Relaxed structures from a DFT study of interstitial Na at the perfect basal screw dislocation in ZnO (P63mc)

They can include metastable forms and reference structures, such as a clean host or a free molecule. Learned potentials proposed many of the starting structures, and made any amorphous part.

The defect in the perfect supercell (NaO288Zn288, charge +1), relaxed in r2SCAN:
577
Lattice="16.8108 -15.6338 0 16.8108 15.6338 0 0 0 12.941" pbc="T T T"
Zn 14.926 -13.048 0.022
O 14.952 -11.071 0.004
O 20.558 -10.995 0.003
Zn 13.079 -10.438 0.005
Zn 18.671 -10.403 0.019
O 13.087 -8.463 0.003
O 18.679 -8.44 0.005
Zn 9.352 -7.839 0
Zn 14.949 -7.824 0.012
Zn 20.547 -7.808 0.004
O 14.954 -5.851 0.004
O 26.139 -5.855 0.001
O 20.547 -5.838 0.002
Zn 7.491 -5.247 0.006
Zn 13.086 -5.227 0.001
Zn 18.679 -5.209 0.004
Zn 24.277 -5.211 0.002
O 7.5 -3.264 0.013
O 13.087 -3.25 -0.001
O 18.679 -3.235 0.002
O 24.273 -3.237 0.001
O 29.876 -3.243 -0.001
Zn 9.371 -2.634 0.001
Zn 14.953 -2.614 0.001
Zn 20.545 -2.604 0.003
Zn 26.14 -2.613 0.002
O 9.386 -0.655 0.005
O 14.953 -0.637 0.001
O 20.544 -0.627 0.001
Zn 7.54 -0.025 0.028
Zn 13.089 -0.013 0
Zn 18.678 0.001 0
Zn 24.273 -0.002 0
Zn 29.895 -0.026 0.002
O 18.676 1.979 0
O 24.277 1.977 0
O 29.883 1.954 0.007
Zn 20.542 2.608 -0.001
Zn 26.145 2.597 0.001
O 26.152 4.576 0.001
Zn 18.676 5.216 -0.001
Zn 24.285 5.206 0
O 18.677 7.199 -0.001
Zn 9.329 7.803 0
Zn 13.06 10.41 0.001
Zn 18.667 10.487 0.017
Zn 14.933 13.011 0.008
Zn 3.793 2.717 0.089
O 18.652 12.515 0.057
Na 1.661 -0.509 0.403
O 15.88 -13.691 1.623
Zn 17.75 -13.092 1.612
O 12.147 -11.065 1.62
O 17.757 -11.108 1.61
Zn 15.887 -10.45 1.625
Zn 21.495 -10.397 1.646
O 10.283 -8.459 1.619
O 15.889 -8.474 1.621
O 21.48 -8.436 1.623
Zn 12.152 -7.837 1.622
Zn 17.745 -7.817 1.628
Zn 23.353 -7.816 1.618
O 12.156 -5.859 1.619
O 6.532 -5.845 1.614
O 17.75 -5.846 1.622
O 23.345 -5.845 1.618
Zn 10.29 -5.235 1.618
Zn 15.883 -5.217 1.622
Zn 21.479 -5.212 1.621
Zn 27.073 -5.224 1.619
O 10.293 -3.256 1.62
O 4.663 -3.216 1.587
O 15.884 -3.242 1.619
O 21.475 -3.237 1.619
O 27.069 -3.247 1.618
Zn 6.546 -2.625 1.611
Zn 12.16 -2.624 1.619
Zn 17.749 -2.607 1.62
Zn 23.342 -2.607 1.619
Zn 28.938 -2.624 1.622
O 6.528 -0.641 1.595
O 12.161 -0.645 1.62
O 17.749 -0.63 1.619
O 23.34 -0.63 1.616
O 28.934 -0.643 1.607
Zn 4.662 -0.007 1.557
Zn 10.303 -0.018 1.627
Zn 15.883 -0.005 1.617
Zn 21.475 0.002 1.617
Zn 27.066 -0.011 1.614
O 4.683 1.968 1.63
O 10.265 1.959 1.609
O 15.875 1.973 1.615
O 21.476 1.98 1.617
O 27.078 1.968 1.62
Zn 6.56 2.594 1.626
Zn 12.139 2.589 1.613
Zn 17.742 2.605 1.616
Zn 23.344 2.604 1.618
Zn 28.942 2.592 1.621
O 6.534 4.566 1.616
O 12.128 4.565 1.613
O 17.741 4.585 1.615
O 23.348 4.584 1.617
Zn 10.263 5.194 1.613
Zn 15.872 5.204 1.616
Zn 21.479 5.209 1.612
Zn 27.088 5.197 1.62
O 10.259 7.169 1.616
O 15.871 7.186 1.617
O 21.478 7.191 1.603
Zn 12.128 7.798 1.616
Zn 17.739 7.816 1.614
Zn 23.349 7.806 1.616
O 12.129 9.775 1.616
O 17.736 9.805 1.615
Zn 15.831 10.343 1.625
Zn 21.481 10.425 1.612
O 15.777 12.309 1.634
Zn 32.563 -0.037 1.715
Zn 17.638 12.871 1.773
O 17.429 14.769 2.117
O 18.681 -13.691 3.243
O 14.953 -11.08 3.24
O 20.546 -11.073 3.233
Zn 13.083 -10.445 3.239
Zn 18.673 -10.449 3.235
O 13.088 -8.467 3.237
O 18.679 -8.474 3.236
O 24.273 -8.461 3.235
Zn 9.346 -7.834 3.235
Zn 14.953 -7.837 3.238
Zn 20.54 -7.816 3.242
O 9.346 -5.854 3.232
O 14.956 -5.861 3.236
O 26.139 -5.855 3.235
O 20.545 -5.845 3.238
Zn 7.481 -5.231 3.23
Zn 13.089 -5.231 3.236
Zn 18.679 -5.212 3.24
Zn 24.276 -5.216 3.238
O 13.09 -3.253 3.235
O 29.842 -3.264 3.248
O 7.479 -3.248 3.222
O 18.68 -3.238 3.237
O 24.27 -3.241 3.237
Zn 3.727 -2.629 3.222
Zn 9.352 -2.63 3.229
Zn 14.954 -2.615 3.237
Zn 20.546 -2.605 3.237
Zn 26.138 -2.616 3.236
O 3.713 -0.638 3.177
O 9.34 -0.649 3.227
O 14.954 -0.638 3.236
O 20.547 -0.629 3.236
O 26.134 -0.637 3.233
Zn 7.476 -0.026 3.22
Zn 13.09 -0.013 3.236
Zn 18.681 0.001 3.235
Zn 24.268 -0.004 3.234
O 7.477 1.952 3.233
O 13.072 1.965 3.231
O 18.676 1.979 3.234
O 24.277 1.974 3.235
O 29.874 1.975 3.243
Zn 3.731 2.586 3.249
Zn 9.347 2.588 3.234
Zn 14.941 2.595 3.232
Zn 20.544 2.606 3.234
Zn 26.144 2.597 3.237
O 9.333 4.563 3.233
O 14.935 4.573 3.231
O 20.545 4.586 3.232
O 26.153 4.575 3.237
Zn 7.472 5.2 3.237
Zn 13.063 5.189 3.233
Zn 18.676 5.205 3.233
Zn 24.284 5.202 3.235
O 13.055 7.165 3.235
O 18.675 7.189 3.232
O 24.285 7.182 3.231
Zn 9.332 7.803 3.235
Zn 14.925 7.777 3.244
Zn 20.553 7.792 3.232
O 20.565 9.773 3.226
Zn 13.053 10.396 3.242
Zn 14.939 -13.058 3.251
O 31.611 -0.658 3.318
Zn 1.828 -0.037 3.342
Zn 29.783 -0.002 3.264
O 14.915 9.751 3.254
Zn 18.685 10.342 3.262
O 18.709 12.309 3.304
Zn 14.895 13.008 3.255
Zn 21.48 -10.43 4.85
O 6.544 -5.849 4.847
Zn 10.287 -5.233 4.848
O 10.286 -3.253 4.844
O 4.68 -3.243 4.835
Zn 6.55 -2.632 4.841
Zn 12.155 -2.625 4.849
O 6.535 -0.65 4.834
O 12.148 -0.646 4.848
Zn 4.669 -0.036 4.807
Zn 10.284 -0.023 4.842
O 4.673 1.944 4.848
O 10.275 1.955 4.848
Zn 6.542 2.585 4.846
Zn 21.488 10.406 4.845
O 15.883 -13.695 4.863
Zn 17.739 -13.055 4.869
O 12.148 -11.062 4.859
O 17.751 -11.082 4.86
Zn 15.88 -10.445 4.858
O 10.282 -8.458 4.851
O 15.886 -8.471 4.856
O 21.476 -8.459 4.853
Zn 12.152 -7.839 4.854
Zn 17.75 -7.834 4.855
Zn 23.344 -7.823 4.853
O 12.153 -5.86 4.851
O 17.753 -5.859 4.854
O 23.343 -5.85 4.854
Zn 15.886 -5.225 4.853
Zn 21.478 -5.212 4.855
Zn 27.067 -5.227 4.856
O 27.054 -3.252 4.859
O 15.887 -3.249 4.852
O 21.476 -3.237 4.855
Zn 17.75 -2.607 4.854
Zn 23.343 -2.609 4.856
Zn 28.919 -2.625 4.863
O 17.752 -0.63 4.853
O 23.342 -0.631 4.856
O 28.885 -0.648 4.883
Zn 32.66 -0.052 4.857
Zn 15.887 -0.003 4.851
Zn 21.476 0 4.854
Zn 27.032 -0.006 4.866
O 15.875 1.975 4.852
O 21.475 1.979 4.853
O 27.076 1.972 4.858
Zn 12.144 2.589 4.851
Zn 17.744 2.601 4.853
Zn 23.344 2.6 4.854
Zn 28.943 2.596 4.866
O 6.531 4.56 4.851
O 12.133 4.565 4.854
O 17.744 4.581 4.853
O 23.35 4.578 4.852
Zn 10.268 5.194 4.852
Zn 15.868 5.184 4.855
Zn 21.482 5.198 4.853
Zn 27.089 5.197 4.855
O 10.258 7.169 4.854
O 15.863 7.16 4.859
O 21.484 7.179 4.852
Zn 12.127 7.795 4.855
Zn 17.73 7.774 4.859
Zn 23.352 7.803 4.851
O 12.12 9.77 4.86
O 17.724 9.75 4.867
Zn 15.861 10.393 4.856
O 15.863 12.371 4.857
Zn 17.73 12.999 4.868
O 0.901 -0.667 4.953
Zn 3.738 -2.639 6.45
Zn 7.485 -0.026 6.442
O 18.692 -13.666 6.507
Zn 14.949 -13.058 6.479
O 14.957 -11.081 6.48
O 20.549 -11.066 6.471
Zn 13.086 -10.443 6.476
Zn 18.677 -10.444 6.477
O 13.089 -8.466 6.472
O 18.68 -8.471 6.476
O 24.272 -8.461 6.471
Zn 9.348 -7.836 6.469
Zn 14.953 -7.835 6.472
Zn 20.543 -7.821 6.468
O 9.35 -5.856 6.466
O 14.956 -5.859 6.47
O 26.138 -5.855 6.477
O 20.546 -5.849 6.471
Zn 7.485 -5.234 6.462
Zn 13.088 -5.23 6.467
Zn 18.681 -5.212 6.469
Zn 24.274 -5.218 6.472
O 7.487 -3.251 6.455
O 13.09 -3.253 6.463
O 29.861 -3.257 6.475
O 18.68 -3.238 6.471
O 24.267 -3.243 6.476
Zn 9.358 -2.63 6.462
Zn 14.955 -2.615 6.467
Zn 20.545 -2.603 6.471
Zn 26.134 -2.617 6.48
O 31.702 -0.659 6.477
O 3.751 -0.65 6.454
O 9.348 -0.649 6.46
O 14.956 -0.638 6.466
O 20.546 -0.627 6.473
O 26.126 -0.639 6.49
Zn 1.897 -0.003 6.454
Zn 13.092 -0.014 6.458
Zn 18.68 0.001 6.472
Zn 24.263 -0.003 6.479
Zn 29.845 -0.019 6.473
O 7.476 1.951 6.461
O 13.072 1.964 6.47
O 18.674 1.979 6.473
O 24.275 1.975 6.474
O 29.891 1.962 6.478
Zn 3.749 2.598 6.452
Zn 9.346 2.588 6.463
Zn 14.941 2.593 6.473
Zn 20.544 2.602 6.472
Zn 26.142 2.598 6.477
O 9.332 4.563 6.47
O 14.935 4.571 6.477
O 20.546 4.582 6.473
O 26.153 4.575 6.472
Zn 7.47 5.2 6.465
Zn 13.066 5.193 6.472
Zn 18.677 5.199 6.475
Zn 24.284 5.2 6.47
O 13.06 7.17 6.474
O 18.678 7.18 6.48
O 24.288 7.18 6.468
Zn 9.332 7.803 6.472
Zn 14.928 7.793 6.472
Zn 20.549 7.798 6.468
O 14.924 9.771 6.474
O 20.554 9.781 6.463
Zn 13.056 10.399 6.473
Zn 18.678 10.375 6.466
O 18.695 12.352 6.468
Zn 14.915 12.998 6.467
O 0.851 -0.716 7.962
Zn 4.706 -0.015 8.044
O 15.9 -13.682 8.11
Zn 17.756 -13.057 8.126
O 12.148 -11.068 8.091
O 17.762 -11.093 8.112
Zn 15.887 -10.442 8.093
Zn 21.49 -10.413 8.072
O 10.284 -8.461 8.086
O 15.889 -8.469 8.091
O 21.478 -8.448 8.088
Zn 12.152 -7.836 8.087
Zn 17.746 -7.813 8.083
Zn 23.349 -7.821 8.089
O 6.542 -5.852 8.078
O 12.158 -5.859 8.085
O 17.75 -5.843 8.087
O 23.342 -5.849 8.091
Zn 10.291 -5.237 8.081
Zn 15.882 -5.215 8.086
Zn 21.479 -5.209 8.085
Zn 27.073 -5.225 8.092
O 10.297 -3.258 8.072
O 4.684 -3.238 8.074
O 15.883 -3.241 8.086
O 21.474 -3.235 8.089
O 27.073 -3.247 8.095
Zn 6.561 -2.637 8.072
Zn 12.163 -2.625 8.081
Zn 17.749 -2.607 8.088
Zn 23.34 -2.606 8.092
Zn 28.939 -2.623 8.095
O 6.558 -0.651 8.077
O 12.169 -0.647 8.077
O 17.749 -0.63 8.088
O 23.338 -0.63 8.097
O 28.942 -0.643 8.108
Zn 10.314 -0.017 8.058
Zn 15.883 -0.007 8.087
Zn 21.473 0.002 8.093
Zn 27.073 -0.013 8.097
Zn 32.622 -0.026 8.072
O 4.687 1.959 8.071
O 10.267 1.961 8.087
O 15.875 1.972 8.09
O 21.475 1.981 8.092
O 27.081 1.967 8.091
Zn 6.561 2.596 8.07
Zn 12.141 2.592 8.087
Zn 17.742 2.604 8.091
Zn 23.343 2.604 8.092
Zn 28.945 2.588 8.092
O 6.534 4.566 8.087
O 12.13 4.568 8.091
O 17.741 4.584 8.095
O 23.349 4.583 8.09
Zn 10.265 5.195 8.088
Zn 15.871 5.203 8.091
Zn 21.48 5.206 8.091
Zn 27.089 5.195 8.089
O 10.261 7.17 8.091
O 15.87 7.184 8.093
O 21.481 7.188 8.092
Zn 12.13 7.8 8.092
Zn 17.737 7.806 8.093
Zn 23.352 7.799 8.084
O 12.129 9.778 8.097
O 17.738 9.792 8.099
Zn 15.855 10.385 8.09
Zn 21.488 10.405 8.076
O 15.845 12.367 8.092
Zn 17.712 12.93 8.05
Zn 1.816 -0.144 9.447
Zn 7.574 -0.019 9.636
Zn 3.778 2.646 9.642
Zn 14.923 -13.042 9.704
O 14.951 -11.067 9.71
O 20.55 -11.047 9.702
Zn 13.076 -10.438 9.707
Zn 18.686 -10.391 9.7
O 13.086 -8.462 9.706
O 24.27 -8.467 9.71
O 18.684 -8.433 9.706
Zn 9.353 -7.841 9.706
Zn 14.948 -7.822 9.7
Zn 20.55 -7.798 9.701
O 9.359 -5.861 9.702
O 26.138 -5.855 9.708
O 14.954 -5.849 9.704
O 20.547 -5.831 9.706
Zn 7.493 -5.253 9.69
Zn 13.085 -5.226 9.704
Zn 18.678 -5.207 9.706
Zn 24.276 -5.212 9.706
O 7.508 -3.272 9.673
O 13.086 -3.249 9.702
O 18.677 -3.234 9.707
O 24.273 -3.238 9.708
O 29.881 -3.245 9.713
Zn 3.751 -2.633 9.681
Zn 9.377 -2.637 9.692
Zn 14.953 -2.614 9.705
Zn 20.544 -2.604 9.708
Zn 26.14 -2.612 9.71
O 9.409 -0.658 9.682
O 3.748 -0.611 9.699
O 14.954 -0.637 9.705
O 20.543 -0.628 9.709
O 26.142 -0.635 9.715
O 31.768 -0.638 9.731
Zn 13.089 -0.014 9.701
Zn 18.677 0.001 9.707
Zn 24.276 -0.002 9.71
Zn 29.886 -0.022 9.719
O 7.453 1.952 9.708
O 13.071 1.964 9.704
O 18.676 1.979 9.707
O 24.279 1.977 9.709
O 29.883 1.958 9.709
Zn 9.339 2.589 9.705
Zn 14.94 2.598 9.706
Zn 20.542 2.611 9.709
Zn 26.147 2.596 9.709
O 9.325 4.562 9.707
O 14.936 4.577 9.709
O 20.543 4.592 9.71
O 26.154 4.575 9.708
Zn 7.464 5.195 9.709
Zn 13.068 5.198 9.707
Zn 18.675 5.218 9.711
Zn 24.286 5.205 9.707
O 13.067 7.176 9.71
O 18.676 7.202 9.716
O 24.288 7.187 9.706
Zn 9.33 7.803 9.707
Zn 14.933 7.805 9.712
Zn 20.545 7.819 9.704
O 14.936 9.787 9.721
O 20.548 9.808 9.701
Zn 13.063 10.407 9.711
Zn 18.677 10.417 9.709
O 18.686 12.417 9.698
Zn 14.932 13.014 9.714
O 18.735 -13.748 9.805
O 1.045 -0.56 11.221
Zn 4.967 -0.148 11.217
O 15.864 -13.662 11.33
Zn 17.648 -12.926 11.335
O 12.151 -11.068 11.327
O 17.743 -11 11.32
Zn 15.849 -10.402 11.328
Zn 21.486 -10.39 11.312
O 10.287 -8.462 11.324
O 15.879 -8.439 11.326
O 21.478 -8.432 11.32
Zn 12.154 -7.834 11.325
Zn 17.746 -7.81 11.327
Zn 23.351 -7.809 11.323
O 12.157 -5.857 11.323
O 6.543 -5.836 11.319
O 17.75 -5.84 11.325
O 23.344 -5.84 11.325
Zn 10.29 -5.235 11.321
Zn 15.88 -5.218 11.325
Zn 21.478 -5.205 11.326
Zn 27.07 -5.224 11.325
O 10.29 -3.256 11.319
O 4.699 -3.215 11.304
O 15.882 -3.242 11.323
O 21.476 -3.232 11.325
O 27.072 -3.247 11.326
Zn 6.612 -2.703 11.311
Zn 12.16 -2.624 11.322
Zn 17.747 -2.607 11.325
Zn 23.343 -2.605 11.325
Zn 28.936 -2.621 11.327
O 6.746 -0.712 11.289
O 12.164 -0.646 11.322
O 17.747 -0.63 11.325
O 23.341 -0.628 11.325
O 28.95 -0.642 11.332
Zn 10.303 -0.024 11.319
Zn 15.882 -0.004 11.323
Zn 21.475 0.002 11.324
Zn 27.081 -0.01 11.328
Zn 32.741 -0.006 11.325
O 4.572 1.88 11.325
O 10.264 1.954 11.32
O 15.874 1.974 11.323
O 21.477 1.981 11.324
O 27.083 1.969 11.327
Zn 6.517 2.571 11.319
Zn 12.138 2.588 11.321
Zn 17.742 2.606 11.324
Zn 23.343 2.607 11.325
Zn 28.949 2.587 11.329
O 6.511 4.536 11.32
O 12.129 4.565 11.322
O 17.742 4.585 11.325
O 23.345 4.588 11.324
Zn 10.266 5.196 11.323
Zn 15.875 5.206 11.323
Zn 21.478 5.22 11.325
Zn 27.091 5.194 11.326
O 10.261 7.171 11.324
O 15.882 7.186 11.322
O 21.478 7.205 11.327
Zn 12.129 7.804 11.325
Zn 17.741 7.837 11.332
Zn 23.352 7.81 11.322
O 12.126 9.781 11.325
O 17.751 9.829 11.341
Zn 15.872 10.427 11.329
Zn 21.488 10.417 11.318
O 15.901 12.419 11.33
Zn 17.756 13.053 11.309
Zn 2.687 0.744 11.567
O 3.807 -0.565 12.775
O 18.729 -13.64 12.881
O 24.269 -8.466 12.937
O 9.356 -5.859 12.94
Zn 3.753 -2.588 12.908
O 26.138 -0.636 12.938
O 31.787 -0.636 12.937
O 7.45 1.949 12.928
O 13.072 1.965 12.938
Zn 9.335 2.586 12.934
Zn 14.941 2.599 12.939
O 9.322 4.56 12.936
O 14.937 4.579 12.939
O 20.542 4.588 12.938
Zn 7.461 5.195 12.933
Zn 13.066 5.193 12.939
O 13.062 7.17 12.94
O 24.288 7.188 12.939
Zn 14.929 7.792 12.934
Zn 20.538 7.839 12.939
O 14.925 9.77 12.922
O 20.527 9.832 12.933
